formula & system & method & remark & ⁷¹Ga C_Q [MHz] & η$_{Q}$ \\
\hline
amorphous ternary oxide containing indium and gallium in a mole ratio of 3 to 1 & Ga atom (neighbours O at 1.89, 1.91, 1.94 and 2.05 Å; H at 1.65 Å; nearest metal In at 3.15 Å; 1.65 Å from the defect) at an O vacancy holding two H (charge 0; as two H on metals; the missing O was bonded to 3 In and 1 Ga; nearest metals Ga at 2.1 Å, In at 2.2 Å, In at 2.2 Å, In at 2.3 Å and In at 3.6 Å) & DFT (r2SCAN) & such values missed their lab check; a learned potential made the glass & -17.8 & 0.79 \\
amorphous ternary oxide containing indium and gallium in a mole ratio of 1 to 5 & Ga atom (neighbours O at 1.80, 1.83, 1.86 and 2.05 Å; nearest metal In at 3.02 Å; 2.29 Å from the defect) at an O vacancy (charge +2; the missing O was bonded to 1 In and 2 Ga; nearest metals Ga at 1.7 Å, Ga at 2.3 Å, In at 2.5 Å, Ga at 3.0 Å and Ga at 3.2 Å) & LAK on r2SCAN geometries & such values missed their lab check; a learned potential made the glass & 28.7 & 0.68 \\